anatase TiO2 with 1 Ga for Ti and 1 P for Ti in 16 formula units, lowest arrangement found, stress-free, space group P1 by r2SCAN+rVV10 (remark: not checked against measurements) → shortest lattice constant 3.724 Å, middle lattice constant 3.805 Å, longest lattice constant 9.626 Å, volume per formula unit 34.10 Å³, largest displacement from an ideal site 0.61 Å